Computed values

Compound & Symmetry & Method & Result \\
\hline
monoclinic P2S6Sn2 & Pc & r2SCAN & stiffness coefficient c44 13.0 GPa; stiffness coefficient c55 11.9 GPa; stiffness coefficient c66 10.6 GPa; stiffness coefficient c15 2.5 GPa; stiffness coefficient c25 1.6 GPa; stiffness coefficient c35 6.0 GPa \\
Sc2ZrGa2 & P4/mbm & r2SCAN & stiffness coefficient c11 171 GPa; stiffness coefficient c12 50.7 GPa; stiffness coefficient c13 66.9 GPa; stiffness coefficient c33 105 GPa; stiffness coefficient c44 69.7 GPa; stiffness coefficient c66 61.5 GPa \\
Li6ZnO4 & P42/nmc & r2SCAN & stiffness coefficient c11 184 GPa; stiffness coefficient c12 57.2 GPa; stiffness coefficient c13 47.1 GPa; stiffness coefficient c33 183 GPa; stiffness coefficient c44 65.4 GPa; stiffness coefficient c66 65.1 GPa \\
monoclinic N2SSr2 & C2/c & r2SCAN & stiffness coefficient c44 29.2 GPa; stiffness coefficient c55 35.8 GPa; stiffness coefficient c66 52.1 GPa; stiffness coefficient c15 3.1 GPa; stiffness coefficient c25 -8.9 GPa; stiffness coefficient c35 11.0 GPa \\